Q: What does r²SCAN+rVV10 give for an In atom (bonded to 4 W of the surface) of reacted InCl3 (split into In (on W) and 3 × Cl (on W)) on clean W(110) (areal coverage of 0.88 per square nanometer) (remark: other products may be lower)?
A: The d_min(In_ads–W_surf) is 2.80 Å, the d_max(In–W_surf) is 3.21 Å and the height relative to the topmost heavy atom of the surface before adsorption is 2.3 Å.